First-principles data

HSEsol run on Ti2MoGe2Si4, (001)-oriented film, about 13 Å thick, orientation given in the ordered crystal's axes, with nickel in place of the outermost silicon finished: theoretical bandgap = 0.0 eV